V_O defect in amorphous In-Ga-Zn oxide, In/Ga/Zn = 3/1/2, N = 168 atoms, sample 5, EF − E_CBM = 0, with respect to ½O2 | r2SCAN meta-GGA (remark: a learned potential made the glass; not checked against measurements) | E_form (q = +2, most stable site) 1.68 eV | E_form (q = 0, most stable site) 2.52 eV
amorphous MoO3 with 4.1 OH per nm² (a model of molybdenum's native oxide), reaction OH* + H2 → H* + H2O, 1.46 nm² cell | rev-vdW-DF2//r2SCAN+rVV10 (remark: not checked against measurements; one patch of a glass that a learned potential made; other bonds change too) | reaction energy including product desorption, relative to the separated reactants 1.89 eV | reaction energy for desorption of the gaseous product 0.82 eV
the reaction CH4* → CH3* + H* on Ir(111) precovered with 5.8 I per nm², 1.03 nm² cell | harmonic transition-state theory on rev-vdW-DF2 (remark: this method missed its lab check on clean surfaces' barriers) | log10 k_fwd (s⁻¹) at 200 °C 2.3 | log10 k_fwd (s⁻¹) at 300 °C 3.7 | log10 k_fwd (s⁻¹) at 400 °C 4.7 | 300 °C reverse rate constant per site at unit coverages, log10(k/s⁻¹) 6.1 | log10 of the probability of reaction per impinging gas molecule at 300 °C, provided the layer does not block it -7.6
interstitial O in amorphous In-Ga-Zn oxide (In:Ga:Zn = 2:1:3), at a site where it rests at charge 0 as a peroxide ion, with O bonded to Zn at 1.99 Å, Zn at 2.01 Å, Zn at 2.41 Å, and O bonded to Zn at 2.05 Å, Zn at 2.18 Å, In at 2.27 Å | HSE06 (relaxed in HSE06) (remark: a learned potential made the glass; not checked against measurements, and a related check on crystals missed; one site in one model; includes a lasting rearrangement of the glass) | (0/-) CTL below the CBM 0.29 eV | (-/2-) CTL below the CBM 0.83 eV | (0/2-) CTL above the VBM 1.62 eV | acceptor ionization energy (0/-) 1.89 eV | (-/2-) CTL above the VBM 1.35 eV
In-Zn-O in the amorphous phase (In:Zn at. ratio 1:1), 90 O atoms, quenched sample no. 3, free of defects | HSE06 on r2SCAN geometries (remark: such values missed their lab check; a learned potential made the glass) | mean absolute ¹⁷O NQCC (C_Q) over all O nuclei 2.63 MHz | average absolute ¹⁷O NQCC (C_Q) across the 8 sites bonded to 3 metal cations 3.69 MHz | average absolute ¹⁷O NQCC (C_Q) across the 79 sites bonded to 4 metal cations 2.50 MHz | average absolute ¹⁷O NQCC (C_Q) across the 3 sites bonded to 5 metal cations 3.31 MHz
amorphous InGaZnO4 cooled from the melt at 270 K/ps, H atom (of a hydroxyl; nearest O at 0.963 and 2.88 Å; its O has In at 2.15 Å (which has 6 O), In at 2.23 Å (5 O)) at interstitial H (charge -1; as a hydroxyl; nearest metals In at 2.7 Å, In at 2.8 Å, Ga at 3.2 Å, In at 3.5 Å and Zn at 3.5 Å) | LAK on r2SCAN geometries (remark: such values missed their lab check, which had only other elements; a learned potential made the glass; it may ionize in a larger cell; metals trap two of the electrons, and in HSE06 such forms are almost never as stable as charge +1) | ²H quadrupole coupling constant C_Q 0.319 MHz | asymmetry parameter η of the electric field gradient tensor 0.03
dissociation of HSO3⁻ into H⁺ and SO3²⁻ in water, ligand, in any protonation state: sulfite | ωB97M-V/SMD//B3LYP-D4 with 12 explicit outer waters (remark: the method's mean absolute error on like measurements is 1.1 log units) | −log Ka at 25 °C 6.5 | standard Gibbs free energy of reaction at 25 °C 37.2 kJ mol⁻¹
amorphous In-Ga-Zn oxide (In:Ga:Zn = 1:1:2), In atom (bonded to 5 O at 2.04 to 2.25 Å), defect-free, quenched sample 5 | r2SCAN with semicore states (remark: such values missed their lab check, which had only other elements; a learned potential made the glass) | C_Q(¹¹⁵In) -268 MHz
gas-phase ion-pair formation e⁻ + IrMeF2 → IrF2⁻ + CH3⁺ + e⁻ | CCSD(T)//ωB97X-D3(BJ) (remark: not checked against measurements) | thermochemical reaction threshold ΔE(0 K) 9.57 eV
CH3CH2OH(ads) → CH3CHOH(ads) + H(ads) on the Co(0001) surface | harmonic transition-state theory on rev-vdW-DF2 (remark: this method missed its lab check on barriers) | log10 k_fwd (s⁻¹) at 200 °C 4.9 | log10 k_fwd (s⁻¹) at 300 °C 6.1 | log10 k_fwd (s⁻¹) at 400 °C 7.0 | 300 °C reverse rate constant per site at unit coverages, log10(k/s⁻¹) 6.9 | log10 of the fraction of gas-phase collisions with the surface that lead to reaction at 300 °C -4.9
SiGe (F-43m) at a substitutional Al doping level of 3.7×10²⁰ cm⁻³ (Ge-site dopant fraction x = 1.56%), ordered alloy, neutral dopants in a periodic supercell, undoped r2SCAN lattice parameters, without SOC | LAK on r2SCAN geometries (remark: not checked against measurements) | number of delocalised holes introduced per dopant 1
bare Cu(100) surface, ordered monolayer of the amine C4H11N (R-NH2 → RNH2*, R = butyl) | rev-vdW-DF2 (remark: this kind of calculation missed its lab check; at one density or more, not every molecule is bonded to the surface) | packing density with the lowest energy per molecule among 3.94, 4.51 and 5.26 3.94 molecules/nm²